Calculations on NiS4TaV (Imma, #74) with r2SCAN meta-GGA yield a net spin moment of 0.24 Bohr magnetons per atom.
Calculations on CrFeRu2 (P4/mmm, #123) with r2SCAN meta-GGA yield a net spin moment of 0.18 Bohr magnetons per atom.
Calculations on YZn4Zr (F-43m, #216) with r2SCAN meta-GGA yield a net spin moment of 0.31 Bohr magnetons per atom.
With r2SCAN meta-GGA, we obtain for Al5InTi6 (Immm, #71) a net spin moment of 0.00 Bohr magnetons per atom.
With r2SCAN+rVV10, we obtain for BaCl8Na2Pu (P2/m, #10) a net spin moment of 0.33 Bohr magnetons per atom.
With r2SCAN+rVV10, we obtain for C16H13Cl5CoN4 (P-1, #2) a net spin moment of 0.08 Bohr magnetons per atom.
Calculations on Co2P2Sc (P-3m1, #164) with r2SCAN meta-GGA yield a net spin moment of 0.00 Bohr magnetons per atom.
Calculations on Au4MnZr (P4/mmm, #123) with r2SCAN meta-GGA yield a net spin moment of 0.64 Bohr magnetons per atom.
Calculations on Br9Cs3Mn2Sr (P-3m1, #164) with r2SCAN+U+rVV10 yield a net spin moment of 0.00 Bohr magnetons per atom.
Calculations on AsCrNi5 (P4/mmm, #123) with r2SCAN meta-GGA yield a net spin moment of 0.45 Bohr magnetons per atom.
Calculations on Ni4Y (C2/m, #12) with r2SCAN meta-GGA yield a net spin moment of 0.23 Bohr magnetons per atom.
With r2SCAN meta-GGA, we obtain for CoNiZr (Imma, #74) a net spin moment of 0.00 Bohr magnetons per atom.
With r2SCAN+U, we obtain for Mn2O6SbV (P21/c, #14) a net spin moment of 0.00 Bohr magnetons per atom.
With r2SCAN meta-GGA, we obtain for F4FrK (C2/c, #15) a net spin moment of 0.00 Bohr magnetons per atom.
With r2SCAN meta-GGA, we obtain for La2MnS5Y (Cmc21, #36) a net spin moment of 0.00 Bohr magnetons per atom.
Calculations on B4Fe2IrRh2Y2 (Fmmm, #69) with r2SCAN meta-GGA yield a net spin moment of 0.00 Bohr magnetons per atom.
Calculations on Cl4FeMn (C2/m, #12) with r2SCAN+U+rVV10 yield a net spin moment of 0.17 Bohr magnetons per atom.
Calculations on Al2CaY2 (P4/mbm, #127) with r2SCAN meta-GGA yield a net spin moment of 0.23 Bohr magnetons per atom.
Calculations on Ni3Pt6V (P21/m, #11) with r2SCAN meta-GGA yield a net spin moment of 0.26 Bohr magnetons per atom.
With r2SCAN meta-GGA, we obtain for Ti2CrNi (Fm-3m) a net spin moment of 0.04 Bohr magnetons per atom.
With r2SCAN+rVV10, we obtain for CsEuTe3Zn (Cmcm, #63) a net spin moment of 0.00 Bohr magnetons per atom.
Calculations on CeCs3La2S6 (C2/m, #12) with r2SCAN+rVV10 yield a net spin moment of 0.08 Bohr magnetons per atom.
With r2SCAN+rVV10, we obtain for Cl6KPt (C2/c, #15) a net spin moment of 0.10 Bohr magnetons per atom.
With r2SCAN meta-GGA, we obtain for F9Li2NpTl3 (P-3m1, #164) a net spin moment of 0.20 Bohr magnetons per atom.
With r2SCAN meta-GGA, we obtain for LaO12Ta4 (Im-3m, #229) a net spin moment of 0.06 Bohr magnetons per atom.
With r2SCAN+rVV10, we obtain for InPuOTe2 (P4/nmm) a net spin moment of 0.91 Bohr magnetons per atom.
Calculations on C14H22CoN4O10 (P-1, #2) with r2SCAN+rVV10 yield a net spin moment of 0.06 Bohr magnetons per atom.
Calculations on IrNi3 (C2/m, #12) with r2SCAN meta-GGA yield a net spin moment of 0.69 Bohr magnetons per atom.
With r2SCAN+U, we obtain for Ba2CeO6Sb (C2/m, #12) a net spin moment of 0.10 Bohr magnetons per atom.
With r2SCAN+U, we obtain for Mn2(PO4)F (C2/c) a net spin moment of 0.00 Bohr magnetons per atom.
With r2SCAN+U+rVV10, we obtain for HgI6NpV (P312, #149) a net spin moment of 0.67 Bohr magnetons per atom.
Calculations on Ca2Cs3F9Na (P-3m1, #164) with r2SCAN meta-GGA yield a net spin moment of 0.07 Bohr magnetons per atom.